Simulation summary

transition-state theory on ωB97M-V//r2SCAN+rVV10 with a CCSD(T) cluster correction run on H-covered Si(001)-2×1 with unrebonded SB steps, reaction Si2H6(g) + H* → Si2H5* + H2(g) (exchange with a surface group; the molecule's Si atom gives one of its own H atoms to the leaving group, and takes the surface's) at a surface Si atom at a step's edge, 4.73 nm² cell (remark: not checked against measurements) finished: log k (base 10, s⁻¹) referenced to the adsorbed state, T = 800 °C = 3.2, log k (base 10, s⁻¹) referenced to the adsorbed state, T = 1000 °C = 4.9
PBEsol ΔSCF on r2SCAN geometries run on hexagonal La2O3 in P-3m1, Si on La's site, charge +1, atom: O with 1 Si at 1.65 Å and 3 La at 2.66 to 2.81 Å, 1.6 Å from the defect (remark: such values missed their lab check) finished: O 1s core-level shift relative to the same site in the perfect crystal = 1.05 eV, O 1s core-level binding energy shift relative to the average over O sites in the perfect crystal = 1.17 eV
LAK on r2SCAN geometries run on In-Ga-Zn oxide (amorphous, 2:1:2 metal atomic ratio), O atom (bonded to 1 In and 3 Zn; 2.89 Å from the defect) at interstitial H (charge +1; as a hydroxyl; nearest metals In at 2.6 Å, In at 2.7 Å, Zn at 2.7 Å, Zn at 2.8 Å and Zn at 3.0 Å) (remark: such values missed their lab check; a learned potential made the glass) finished: ¹⁷O quadrupolar coupling constant C_Q = 1.34 MHz
r²SCAN run on In-Ga-Zn oxide (amorphous, 4:2:3 metal atomic ratio), O atom (of a hydroxyl; neighbours Zn at 2.02 Å (which has 4 O), In at 2.21 Å (6 O), Zn at 2.26 Å (5 O); H at 0.970 Å; 0.97 Å from the defect) at interstitial H (charge +1; as a hydroxyl; nearest metals Zn at 2.5 Å, Zn at 2.7 Å, Zn at 2.8 Å, In at 2.9 Å and Ga at 3.6 Å) (remark: such values missed their lab check; a learned potential made the glass) finished: ¹⁷O quadrupolar coupling constant C_Q = -6.54 MHz, asymmetry parameter of the nuclear quadrupole interaction = 0.50
B2GP-PLYP-D3(BJ)//ωB97X-D3(BJ) run on the gas-phase dissociative electron attachment e⁻ + InMe2(OH2) → InMe(OH2) + CH3⁻ (remark: not checked against measurements) finished: thermochemical reaction threshold ΔE(0 K) = 1.10 eV
transition-state theory on ωB97M-V//r2SCAN+rVV10 with a CCSD(T) cluster correction run on TMS-capped α-cristobalite SiO2(101) (2.4 OTMS/nm², 2.4 OH/nm²), etch step (*O)Si(CH3)3 + HCl(g) → (*O)SiCl(CH3)2 + CH4(g) (HCl replacing CH3), surface area of 1.63 nm² per cell (remark: r2SCAN+rVV10 missed its lab check on barriers) finished: lg(r/s⁻¹) per free surface site at 25 °C, starting from the gas at a pressure of 1 Torr = -25.0, lg(r/s⁻¹) per free surface site at 250 °C, starting from the gas at a pressure of 1 Torr = -13.3, lg(r/s⁻¹) per free surface site at 600 °C, starting from the gas at a pressure of 1 Torr = -7.0, common logarithm of the elementary-step rate constant in s⁻¹ at 25 °C, referenced to the adsorbed state = -22.2, common logarithm of the elementary-step rate constant in s⁻¹ at 250 °C, referenced to the adsorbed state = -7.5, common logarithm of the elementary-step rate constant in s⁻¹ at 600 °C, referenced to the adsorbed state = 0.3
rev-vdW-DF2 run on N2O on clean Rh(111), molecular adsorption, coverage 1.01 nm⁻² (remark: at best metastable, as a reacted form is lower in r2SCAN+rVV10) finished: length of the shortest adsorbate-to-surface N-Rh bond = 1.98 Å
r2SCAN+rVV10 run on polar orthorhombic (Pca21) Hf0.5Zr0.5O2 with Pb on 9.38% of the cation sites and compensating vacancies on 4.69% of the O sites, stress-free, one quasi-random Zr15Hf14Pb3O61 cell, uniform polarization reversal with the polar and spacer layers swapping roles (remark: this method missed its lab check; real films switch at far lower fields) finished: E_c (intrinsic, max. path slope, forward) = 7.7 MV/cm, homogeneous-switching coercive field from the path's steepest slope, backward = 2.6 MV/cm
ωB97M-V/SMD//B3LYP-D4 run on aqueous-phase Si–O bond scission in the SiO2 cluster model Si(OH)F2-OSiH3 by HF in the presence of H3PO4, with 3 extra water molecules treated explicitly, 1 mol L⁻¹ preassembled etchant, via an associative pathway (remark: this method missed its lab check) finished: electronic energy of the product complex relative to the isolated reactants = -31.0 kJ/mol
r²SCAN run on 3C-SiC (F-43m) with In on 0.926% of the Si sites (4.5×10²⁰ cm⁻³), periodic array of neutral dopants, at the undoped r2SCAN lattice (remark: not checked against measurements) finished: mean stress-free linear lattice strain = 0.155 %, lattice strain Δa/a_0 normalised by the number of dopant atoms per unit volume = 3.47 Å³, computed strain-only band gap change ΔE_g on doping = 0.003 eV
HSE06 run on cubic gallium(III) phosphide, tungsten-for-gallium substitution (WGa), global-minimum configuration found for each charge state (remark: not checked against measurements) finished: transition level ε(0/+) measured from the VBM = 1.07 eV, pressure coefficient of the energy separation from the VBM up to the (+1/0) level = -14 meV/GPa, pressure coefficient of E_C − ε(+1/0) = -6 meV/GPa
r²SCAN run on indium gallium zinc oxide in P2/m, aluminum-for-gallium substitution adjacent to a lithium-for-zinc substitution (AlGa–LiZn), Ga and Zn ordered in rows, charge -1, atom: Al with 5 O at 1.80 to 1.98 Å, part of the defect finished: QTAIM atomic charge of Al in the ground state = 2.50 e
r2SCAN+rVV10 run on antipolar orthorhombic Hf0.5Zr0.5O2 (Pbca) with 6.25 cat.% Y, 6.25 cat.% Sc and charge-compensating oxygen vacancies (3.12% of O sites), no applied stress, one SQS realization with cell contents Hf14Zr14Y2Sc2O62 finished: cell volume per cation = 33.63 Å³
rev-vdW-DF2 run on the reaction SiF* → F* + Si* on Si-terminated CoSi2(111) (remark: not checked against measurements) finished: reaction energy with each species adsorbed separately = 0.37 eV
HSE06 + one-dimensional multiphonon theory run on diamond-cubic Ge in Fd-3m, interstitial C, net spin 0 μB at charge 0 and 1 μB at charge -1 (remark: the spin is unsure; a lower electronic state was found; the carrier changes its orbital on the way; one vibration describes it poorly; other routes probably dominate; such values missed their lab check badly, and real capture can be far faster) finished: hole-capture cross section of the -1 charge state at 300 K, direct multiphonon process = 2.2e-16 cm², hole-capture cross section of the -1 charge state at 150 K, direct multiphonon process = 2.4e-18 cm², hole-capture cross section of the -1 charge state at 450 K, direct multiphonon process = 8.2e-16 cm², direct multiphonon rate coefficient for hole capture at T = 300 K into the defect with initial charge q = -1 = 4.2e-09 cm³/s, activation energy of the hole capture cross section near 300 K for charge state -1 = 0.11 eV
PBE0-D3(BJ)/SMD//B3LYP-D4 with 12 explicit outer waters run on reaction [Ag(H2O)4]⁺ + C3H3N2⁻ ⇌ [Ag(C3H4N2)(OH)] + 3 H2O in aqueous solution, ligand, in any protonation state: pyrazole (remark: the same calculation in ωB97M-V/SMD missed its lab check; the method's mean absolute error on like measurements is 2.2 log units) finished: binding constant expressed as log10 K at 25 °C = 8.7
RPBE//rev-vdW-DF2 run on BO on the (111) surface of molybdenum (remark: the same calculation in rev-vdW-DF2 missed its lab check) finished: formation energy taking BH3(g), H2O(g) and H2(g) as reference states = -2.28 eV
ωB97M-V/C-PCM//B3LYP-D4 run on P–O bond cleavage in PH(O)(OCH2CH3)-OCH2CH3 via acid hydrolysis with H3O⁺ in water, plus 3 explicit H2O, etchant conc. 1 M, proceeding directly with no adduct on a path other than the lowest found (remark: this method missed its lab check; a structure keeps a stray imaginary mode; probably too high, as the hydronium must stay beside the bond) finished: activation free energy at 25 °C (largest rise from the reactants or any earlier minimum) = 129.7 kJ/mol
TASK on r2SCAN geometries run on beta-Ga2O3 (C2/m) containing 3.2×10²¹ boron atoms per cubic centimeter in place of 8.33% of its gallium atoms, uncharged dopants in a regular array, each next to 4 oxygen atoms, r2SCAN lattice as before doping, SOC ignored (remark: not checked against measurements) finished: v_doped/v_undoped (conduction band velocity, supercell folding corrected, at the filling level for one electron per dopant) = 0.97, spectral weight of the unfolded conduction band at the level corresponding to one electron per dopant = 88 %, B-projected weight of the conduction band at the E_F expected for one electron per dopant = 0.9 %, projected weight of the undoped conduction band on the atom to be replaced, at the level one electron per dopant would reach = 4.0 %
ωB97M-V//ωB97X-D3(BJ) run on the gas-phase dissociative electron attachment e⁻ + NO → N + O⁻ (remark: not checked against measurements) finished: thermochemical reaction threshold ΔE(0 K) = 5.09 eV
HSE06 run on wurtzite ZnO with Mg on 50% of the cation sites, with the dopants filling adjacent basal planes in turn, stress-free, Zn24Mg24O48 cell (remark: the same calculation in r2SCAN+rVV10 missed its lab check) finished: optical dielectric constant normal to the c-axis = 3.20, ion-clamped dielectric constant parallel to c = 3.19
PBE0-D3(BJ) run on gaseous Si(CH3)3(N(C(CH3)(NCH3))(CH3)) finished: nearest-neighbour C–H distance = 1.090 Å, largest C-H bond distance = 1.10 Å, nearest-neighbour C–N distance = 1.280 Å, largest C-N bond distance = 1.45 Å, C-C distance = 1.50 Å, distance between bonded Si and N atoms = 1.78 Å
harmonic transition-state theory on r2SCAN+rVV10//rev-vdW-DF2 run on bond scission in adsorbed SiI2CH2CHCH2 yielding SiICH2CHCH2* + I* on the Ni/Si termination of NiSi(010) (Miller indices for b < a < c) (remark: the same calculation in rev-vdW-DF2 missed its lab check on barriers) finished: decadic logarithm of the forward rate coefficient in s⁻¹ at 200 °C = 9.0, decadic logarithm of the forward rate coefficient in s⁻¹ at 300 °C = 9.6, decadic logarithm of the forward rate coefficient in s⁻¹ at 400 °C = 10.0, log10 of the reverse rate coefficient in s⁻¹ per surface site at 300 °C, for unit coverages of the reacting species = 6.3
r2SCAN+rVV10 run on organosilicate glass (SiCOH) with one methyl group to each Si (modelled as Si22C22O33H66), reaction Si-CH3 + H2O → Si-OH + CH4 of one molecule with one Si-CH3 bond, at one 1.84 Å bond picked as typical, with the attacked Si bonded to 3 O and 1 C, and the leaving C to 3 H and 1 Si at angles of 109°, 111° and 113° to the bond (remark: the glass is a bond-switching model) finished: ΔZPE of the pre-reaction complex (vs. free molecule + bare glass) = 0.13 eV, ZPE(TS) − ZPE(free gas) − ZPE(empty glass) = -0.03 eV, zero-point vibrational energy correction to ΔE_rxn (from the separated molecule and glass, by-product taken out to the gas phase) = 0.02 eV